{"compound": "ReSTe", "space_group": "P-6m2", "method": "optB88-vdW", "remark": "doubtful: it includes the strain energy of another functional's geometry", "formation energy from the elements [eV per atom]": 0.01}
{"compound": "Pt3CoSi4", "space_group": "Pm", "method": "DFT-LDA", "formation energy from the elements [eV per atom]": -0.73}
{"compound": "Hf3WS4Te4", "space_group": "P3m1", "method": "DFT (PBE)", "remark": "doubtful: it includes the strain energy of another functional's geometry", "formation energy from the elements [eV per atom]": -0.75}
{"compound": "Sn3S2Se", "space_group": "P-3m1", "method": "RPBE+SOC", "remark": "doubtful: it includes the strain energy of another functional's geometry", "formation energy from the elements [eV per atom]": -0.31}
{"compound": "Mn6ZnGaC2", "space_group": "P4/mmm", "method": "DFT (PBEsol)", "formation energy from the elements [eV per atom]": -0.12}
{"compound": "Be2Li2CSe", "space_group": "P4mm", "method": "PBE+D3", "remark": "doubtful: it includes the strain energy of another functional's geometry", "formation energy from the elements [eV per atom]": -0.38}
{"compound": "ZnSbAsO", "space_group": "P4/nmm", "method": "DFT (PBEsol)", "formation energy from the elements [eV per atom]": -0.53}
{"compound": "Sr2HfZrN4", "space_group": "C2/m", "method": "revPBE", "formation energy from the elements [eV per atom]": -1.49}
{"compound": "WTiCN", "space_group": "Cm", "method": "DFT (PBEsol)", "formation energy from the elements [eV per atom]": -0.79}
{"compound": "TaVO5", "space_group": "Pm", "method": "SCAN", "remark": "doubtful: it includes the strain energy of another functional's geometry", "formation energy from the elements [eV per atom]": -2.73}
{"compound": "Ga2AlYN4", "space_group": "Pm", "method": "PW91", "formation energy from the elements [eV per atom]": -0.89}
{"compound": "BiSbS3", "system": "sheet", "method": "MACE-MPA-0 (machine-learned potential)", "formation energy from the elements [eV per atom]": -0.30}
{"compound": "Al6CoRu3", "space_group": "P3m1", "method": "DFT (PBEsol)", "formation energy from the elements [eV per atom]": -0.41}
{"compound": "Ni2CoRh", "space_group": "C2/m", "method": "SevenNet-l3i5 (machine-learned potential)", "formation energy from the elements [eV per atom]": 0.07}
{"compound": "Co2NiSi", "space_group": "Fm-3m", "method": "PET-OMat-S (machine-learned potential)", "formation energy from the elements [eV per atom]": -0.29}
{"compound": "BaSiN2", "space_group": "P3m1", "method": "PBE+D3(BJ)", "formation energy from the elements [eV per atom]": -0.33}
{"compound": "BiSeBr", "space_group": "Pnma", "method": "MS2", "remark": "doubtful: it includes the strain energy of another functional's geometry", "formation energy from the elements [eV per atom]": -0.58}
{"compound": "ferroelectric LiNbO3", "space_group": "R3c", "method": "DFT (r2SCAN)", "formation energy from the elements [eV per atom]": -2.86, "lab value": "formation enthalpy = -1365.2 kJ/mol (hexagonal, 298 K)"}
{"compound": "In8P5As3", "space_group": "Pm", "method": "DFT (PBE)", "formation energy from the elements [eV per atom]": -0.22}
{"compound": "VTaN2", "space_group": "P-6", "method": "WC", "remark": "doubtful: it includes the strain energy of another functional's geometry", "formation energy from the elements [eV per atom]": -1.16}
{"compound": "Co3Ta3C", "space_group": "Fd-3m", "method": "DFT (PBE)", "formation energy from the elements [eV per atom]": -0.35}
{"compound": "Sn3Si5", "space_group": "R3m", "method": "DFT (PBEsol)", "formation energy from the elements [eV per atom]": 0.13}
{"compound": "SnTaPb2O6", "space_group": "P4/mmm", "method": "DFT-LDA", "remark": "doubtful: it includes the strain energy of another functional's geometry", "formation energy from the elements [eV per atom]": -2.03}
{"compound": "WTaO5", "space_group": "Pmma", "method": "DFT-LDA", "remark": "doubtful: it includes the strain energy of another functional's geometry", "formation energy from the elements [eV per atom]": -2.66}
{"compound": "In4GaAs2Bi3", "space_group": "I-4m2", "method": "DFT (PBE)", "formation energy from the elements [eV per atom]": -0.05}
{"compound": "Sn3MnTe4", "space_group": "Pm-3m", "method": "DFT (PBE)", "formation energy from the elements [eV per atom]": -0.19}
{"compound": "WHfO5", "space_group": "Cc", "method": "DFT (PBE)", "formation energy from the elements [eV per atom]": -2.67}
{"compound": "CsCl-type NiSi", "method": "PET-OMat-S (machine-learned potential)", "formation energy from the elements [eV per atom]": -0.28, "lab value": "NiSi (Pnma): formation enthalpy = -83.9 kJ/mol (298 K)"}
{"compound": "Ru2NbTa", "space_group": "Pmmm", "method": "DFT (PBEsol)", "formation energy from the elements [eV per atom]": -0.24}
{"compound": "PbSnSSe", "space_group": "R3m", "method": "SevenNet-l3i5 (machine-learned potential)", "formation energy from the elements [eV per atom]": -0.48}
{"compound": "Ga2In2SiO8", "space_group": "C2/m", "method": "SevenNet-0 (machine-learned potential)", "formation energy from the elements [eV per atom]": -1.91}
{"compound": "AlYO3", "space_group": "R-3c", "method": "DFT-LDA", "formation energy from the elements [eV per atom]": -3.78, "lab value": "AlYO3 (perovskite, Pnma): formation enthalpy = -1813.4 kJ/mol (298 K)"}